* dried amorphous SiO2, with strained, exposed Si and 1.4 free OH per nm², C atom (in C4H8O; bonded to 2 H and 2 C; one of 2 alike) of reacted butanal (inserted into a surface Si-O bond), coverage 0.69 per nm²: HSE06 ΔSCF on r2SCAN+rVV10 geometries (remark: not checked against measurements; one small patch, and a learned potential made the glass; the surface is metastable, as it has a lower form; other products may be lower) core-level C 1s binding-energy shift (relative to C bonded to 2 H and 2 C in gaseous butanal, a mean over 2 such atoms) -0.71 eV